Simulation summary

When Zr3PdZn2 (P4/mmm) is calculated with r²SCAN, the volume is 18 Å³/atom. When a neutral Fe vacancy in YFe2BSi (I4mm) (25-atom cell) is calculated with BEEF-vdW, the density of states within about 0.4 eV of the Fermi level is 0.776 states/eV per atom, the spin polarisation near the Fermi level is -30.50 %, the net spin moment of the cell is 13.03 μB and the largest spin moment on one atom is 1.666 μB. We ran rVV10 on the manganese ruthenium selenide MnRuSe2 (P-4m2, #115) and found that its volume is 21 Å³/atom. We ran PBEsol on SiN (silicon mononitride) (Pnnm, #58) and found that its formation energy is -1.0 eV/atom. When neutral antisite Ge on the Ir sublattice (Ge_Ir) in calcium iridium germanide Ca3Ir4Ge4 (I-43m, #217) (33-atom simulation cell) is calculated with HSE06, the density of states within about 0.4 eV of the Fermi level is 0.205 states/eV per atom. We ran r²SCAN on intermetallic CaMgSc2Zn4 (R-3m, #166) and found that its lattice constant a is 4.752 Å, its lattice constant c is 23.73 Å, its density is 4.465 g/cm³, its mean distance to the nearest neighbour is 2.852 Å and its shortest distance between two atoms is 2.819 Å. When the barium yttrium sulfide Ba2YS3 (P-3m1, #164) is calculated with LDA, the density of states within about 0.2 eV of the Fermi level is 0.293 states/eV per atom. We ran PBEsol on intermetallic Co3Pd (P6_3/mmc, #194) and found that its elastic constant C13 is 136.6 GPa, its elastic constant C33 is 426.7 GPa, its elastic constant C44 is 99.35 GPa, its largest spin moment on one atom is 1.798 μB, its Poisson's ratio (Hill average) is 0.312 and its longitudinal speed of sound in a polycrystal is 5.894 km/s. When a (10-10)-oriented surface of lanthanum gold aluminum silicide La3AuAl3Si2 (P-62m, #189) (thickness t = 18.7 Å) is calculated with mBEEF, the theoretical band gap is 0.0 eV. We ran HSE06 on a sheet of Ge2O3 and found that its electron affinity is 1.7 eV. When a (100) film of TiPd2Sn (about 8 Å thick ({110} on the underlying tetragonal axes), with Rh for the outermost Pd) is calculated with PBEsol, the density of states within about 0.2 eV of the Fermi level is 0.880 states/eV per atom, the spin polarisation near the Fermi level is 25.60 % and the largest spin moment on one atom is 0.685 μB. We ran PBEsol on Sn-site Sb (Sb_Sn) in lead cadmium tin telluride PbCdSn2Te4 (P-1, #2) (sublattice concentration 1/8) and found that its theoretical gap between filled and empty levels is 0.000 eV. When the (101) intermetallic Ti5Rh4Pt surface (P4/mmm, #123) (thickness t = 11.4 Å) is calculated with OFR2, the density of states within about 0.2 eV of the Fermi level is 0.996 states/eV per atom. We ran WC on intermetallic CaScAu4 (P4/mmm, #123) and found that its theoretical band gap is 0.0 eV. We ran PET-MAD-S 1.6 (machine-learned potential) on intermetallic CaIrGa4 (Pmma, #51) and found that its formation energy is -0.5 eV/atom. We ran MS0 on ZrCuGeAs (P4/nmm, #129) and found that its density of states within about 0.4 eV of the Fermi level is 0.187 states/eV per atom. We ran PBEsol on Si-site Sb (Sb_Si) (site 1 of 2) in two-layer pseudowollastonite (calcium metasilicate) (C2/c, #15) (sublattice concentration 1/6) and found that its substitution energy is 6.5 eV. When neutral antisite Hg on the Te sublattice (Hg_Te) in Cd2Hg2S3Te (Pm, #6) (32-atom host supercell, chemical potentials taken from the elemental phases) is calculated with r²SCAN, the formation energy is 1.2 eV. When a (101)-oriented surface of vanadium ruthenium germanide VRu3Ge2 (P4/mmm, #123) (thickness t = 11.3 Å) is calculated with HSE06 (remark: doubtful: it includes the strain energy of another functional's geometry), the surface energy is 2.5 J/m2. We ran r²SCAN on Li-site Zn (Zn_Li) in rubidium lithium chromium oxide RbLiCrO4 (P6_3, #173) (sublattice concentration 1/6) (remark: doubtful) and found that its substitution energy is 2.1 eV. When cabriite (Pd2CuSn) is calculated with optB86b-vdW (remark: doubtful: it includes the strain energy of another functional's geometry), the formation energy is -0.3 eV/atom. We ran r²SCAN on the strontium gallium fluoride SrGaF5 (C2/c, #15) and found that its formation energy is -3.5 eV/atom. When a neutral H interstitial (H_i) in intermetallic Hf2RuRh (Fm-3m, #225) (32-atom host supercell, chemical potentials taken from the elemental phases) is calculated with r2SCAN+SOC (remark: doubtful: it includes the strain energy of another functional's geometry), the formation energy is 0.2 eV. We ran r²SCAN on Y-site Pd (Pd_Y) (site 1 of 2) in cubic yttrium oxide (Ia-3, #206) (sublattice concentration 1/16) and found that its net spin moment of the cell is 1 μB and its largest spin moment on one atom is 0.574 μB. We ran PBEsol+D3(BJ) on the (010) Ba4SbBr5 surface (C2/m, #12) (thickness t = 9.8 Å) (remark: doubtful: it includes the strain energy of another functional's geometry) and found that its surface energy is 0.5 J/m2. When the beryllium zinc telluride BeZnTe2 (Pmn2_1, #31) is calculated with HSE06, the theoretical band gap is 2.6 eV. When the (110) Nb2Mo2CN3 surface (P2/m, #10) (thickness t = 5.1 Å) is calculated with HSE06 (remark: doubtful: it includes the strain energy of another functional's geometry), the surface energy is 2.5 J/m2. We ran rVV10 on CoO8Cl2 (R-3, #148) (remark: doubtful: differences from other cells or methods may come from unequal k-meshes, smearings or other settings) and found that its electron effective mass is 9.26 m_e. When the (110) intermetallic MgPtCuIn surface (F-43m, #216) (thickness t = 4.5 Å) is calculated with LDA, the work function is 3.7 eV. We ran r2SCAN+SOC on intermetallic LaPd (Pnma, #62) and found that its density of states within about 0.4 eV of the Fermi level is 0.713 states/eV per atom. When the (010) PtPd5GeSi2 surface (Amm2, #38) (thickness t = 22.3 Å) is calculated with HSE12s, the density of states within about 0.2 eV of the Fermi level is 0.163 states/eV per atom. We ran HSE06 on a (100)-oriented surface of calcium platinum germanide Ca2Pt2Ge (Fdd2, #43) (thickness t = 9.7 Å) and found that its theoretical band gap is 0.0 eV.